Calculated properties

The (001) surface of CoSn4 [I41/acd] (5.8 Å film) was studied in DFT (LDA) (remark: doubtful), where its density of states within about 0.2 eV of the Fermi energy equals 0.778 states/eV per atom.
Within DFT-PBEsol, the Fe₆Co (0001) surface [R3̄m] (11.3 Å slab) is found to have a density of states within about 0.2 eV of the Fermi energy of 1.031 states/eV per atom, a DOS spin polarization near EF of 19.30 % and a highest spin magnetic moment among all atomic sites of 2.844 μB.
InBi₂Te₄ [R3̄m] was studied in DFT (LDA), where its density of states within about 0.2 eV of the Fermi energy equals 0.484 states/eV per atom.
A (001)-oriented slab of TaV₅W₆ (approximately 13 Å thick, {110} in cubic notation, with hafnium replacing the outermost vanadium) was studied in hybrid DFT (HSE06), where its density of states within about 0.2 eV of the Fermi energy equals 0.654 states/eV per atom.
Within MGGAC, the (110) surface of PdCrO4 [I41md] (8.9 Å film) is found to have a density of states within about 0.2 eV of the Fermi energy of 0.207 states/eV per atom, a DOS spin polarization near EF of 99.75 % and a highest spin magnetic moment among all atomic sites of 2.194 μB.
Within mBEEF, a sheet of Ti2CF2 [P-3m1] (1 layer) is found to have a density of states within about 0.2 eV of the Fermi energy of 0.359 states/eV per atom.
The (111) surface of Mn3Rh [Pm-3m] (10.3 Å film) was studied in hybrid DFT (HSE06), where its density of states within about 0.2 eV of the Fermi energy equals 0.404 states/eV per atom, its DOS spin polarization near EF equals -23.39 % and its highest spin magnetic moment among all atomic sites equals 3.992 μB.
The (001) surface of Mg2PdSn2 [I41/amd] (4.9 Å film) was studied in DFT (r2SCAN) (remark: doubtful), where its density of states within about 0.2 eV of the Fermi energy equals 0.525 states/eV per atom.
Within DFT (LDA), the Ti₂MoAu (110) surface [Fm3̄m] (11.1 Å slab) is found to have a density of states within about 0.2 eV of the Fermi energy of 0.869 states/eV per atom.
Within DFT-PBEsol, the (110) surface of VAgAl2 [P4/mmm] (3.9 Å film) is found to have a density of states within about 0.2 eV of the Fermi energy of 0.435 states/eV per atom.
Within rev-vdW-DF2, Bi₂SbTe [R3̄m] is found to have a density of states within about 0.2 eV of the Fermi energy of 0.659 states/eV per atom and an average Fermi velocity of 9.938 10⁵ m/s.
the Zr₂Cu (110) surface [I4/mmm] (6.8 Å slab) was studied in DFT (r2SCAN), where its density of states within about 0.2 eV of the Fermi energy equals 1.250 states/eV per atom.
Within DFT-PBEsol, the NbVMo₃ (001) surface [Cmcm] (6.6 Å slab) is found to have a density of states within about 0.2 eV of the Fermi energy of 1.084 states/eV per atom.
A (101)-oriented slab of MoSi₂ (around 12 angstroms thick, outermost silicon swapped out for arsenic) was studied in DFT (r2SCAN), where its density of states within about 0.2 eV of the Fermi energy equals 0.186 states/eV per atom.
Within DFT-PBEsol, the WIr₂In (110) surface [P4/mmm] (8.1 Å slab) (remark: doubtful) is found to have a density of states within about 0.2 eV of the Fermi energy of 0.751 states/eV per atom.
Within DFT-PBEsol, the (110) surface of MgPtNiAl [F-43m] (17.0 Å film) is found to have a density of states within about 0.2 eV of the Fermi energy of 0.511 states/eV per atom.
the PuNiC₂ (010) surface [Amm2] (4.5 Å slab) was studied in HSE03, where its density of states within about 0.2 eV of the Fermi energy equals 0.175 states/eV per atom, its DOS spin polarization near EF equals 21.90 % and its highest spin magnetic moment among all atomic sites equals 4.488 μB.
Within DFT-PBEsol, the (100) surface of Ca2Sc2Sb2P [I4/mmm] (4.8 Å film) is found to have a density of states within about 0.2 eV of the Fermi energy of 0.856 states/eV per atom.
the SrCrNiP₂ (100) surface [I4̄m2] (7.6 Å slab) was studied in DFT-PBEsol (remark: doubtful), where its density of states within about 0.2 eV of the Fermi energy equals 0.749 states/eV per atom.
Within TM, IrB3 [P63/mmc] is found to have a density of states within about 0.2 eV of the Fermi energy of 0.402 states/eV per atom.
Within hybrid DFT (HSE06), the SrAg₂GaS₄ (100) surface [I4̄2m] (10.1 Å slab) (remark: doubtful: the cells may differ in a second way, such as a distortion that only some of them made, so their differences needn't come from the stated change) is found to have a density of states within about 0.2 eV of the Fermi energy of 0.331 states/eV per atom.
ZrCu₂Ga [Fm3̄m] was studied in hybrid DFT (HSE06), where its density of states within about 0.2 eV of the Fermi energy equals 0.232 states/eV per atom and its average Fermi velocity equals 9.425 10⁵ m/s.
Within BEEF-vdW, the (10-10) surface of HfTiGe [P-62m] (12.1 Å film) is found to have a density of states within about 0.2 eV of the Fermi energy of 0.964 states/eV per atom.
Within WC, Rh2CuAl [Fm-3m] is found to have a density of states within about 0.2 eV of the Fermi energy of 1.003 states/eV per atom and an average Fermi velocity of 3.416 10⁵ m/s.